r²SCAN run on VMnFeSi [F-43m] finished: calculated band gap = 0.00 eV
r2SCAN+rVV10 run on (101)-oriented tetragonal K2CuV2O7 surface [P-42_1m] (remark: perhaps lowered by a distortion) finished: surface energy = 0.53 J/m2